Computed values

When the (1 0 0) InGaAl2N4 surface in I-4 (11.4 Å thick film) is calculated with HSEsol, the theoretical VBM–CBM gap is 1.03 eV.

We ran PBE on the (110) surface of WMoGeSi3 in P4mm (9.1 Å film) (remark: doubtful: it includes the strain energy of another functional's geometry) and found that its surface energy is 2.02 J m⁻².

When Ga3AlN4 in Cm is calculated with PBEsol, the theoretical maximum gap around the Fermi energy is 2.350 eV and the theoretical energy gap between occupied and unoccupied states is 2.350 eV. Experiment gives Al0.25Ga0.75N (alloy) an optical gap of 4.2 eV (film, nanostructure, 10 K, approximate absorption edge, waveguide layer in GaN quantum dot heterostructure, photoluminescence excitation).

We ran PET-OMat-S+D3(BJ) (machine-learned potential) on a neutral P-site vacancy (VP) (next to 4 In) in In3AlP4 in Pmm2 (32-atom supercell, referenced to the pure elements) and found that its E_f is 2.05 eV.

We ran MACE-MPA-0+D3(BJ) (machine-learned potential) on a neutral Ba vacancy in BaCa2PbO in P4/mmm (30-atom cell, from the pure elements) and found that its E_f is 2.02 eV.

When CdCN2 in C2/m is calculated with PBEsol, the theoretical VBM–CBM gap is 2.27 eV.

When a neutral Cu-on-Al antisite in Cu2AlGaS4 in I-4 (32-atom cell, from the pure elements) is calculated with MACE-MPA-0 (machine-learned potential), the E_f is 2.19 eV.

When CaSn2CuO4 in P4mm is calculated with r2SCAN+D3(BJ) (remark: doubtful), the density of states within about 0.4 eV of the Fermi energy is 0.230 states/eV per atom.

When TiSe in Pnma is calculated with PBEsol, the density of states within about 0.2 eV of the Fermi energy is 0.544 states/eV per atom.

We ran CHGNet 0.3.0 (machine-learned potential) on TlSbPBr in R3m and found that its average volume per atom is 30.2 A^3/atom.

We ran PET-OMAD-S (machine-learned potential) on a neutral Al-site vacancy (VAl) in InAlSb2 in P-4m2 (32-atom supercell, referenced to the pure elements) and found that its E_f is 2.14 eV.

When a neutral Se-site vacancy (VSe) (6-fold site) in LiAsSe2 in C2/m (32-atom supercell, referenced to the pure elements) is calculated with PET-OMAD-S (machine-learned potential), the E_f is 1.17 eV.

When rock-salt HfC in Fm-3m is calculated with PBE (remark: doubtful: it includes the strain energy of another functional's geometry), the E_form is -0.97 eV atom⁻¹. In experiments on it, the formation enthalpy is -230.3 kJ/mol (B1, 298 K).

We ran r2SCAN+rVV10 on a film, in (0001) orientation, of Ru (thickness ≈ 11 Å) and found that its density of states within about 0.2 eV of the Fermi energy is 1.123 states/eV per atom.

We ran PBE0@PBE on the (110) surface of BNbO4 in I41/amd (4.4 Å film) and found that its ionization energy is 9.43 eV.

We ran r²SCAN on AgSb2AlTe5 in P3m1 and found that its density of states within about 0.4 eV of the Fermi energy is 0.214 states/eV per atom.